| formula | symmetry | case | theory | N(E) within ~0.4 eV of EF [states/eV per atom] |
|---|---|---|---|---|
| Sn3GaMg4Ba2 | P-4m2 | neutral magnesium vacancy (site 2 of 3), cell size N_atoms = 30 | HSE06 | 0.391 |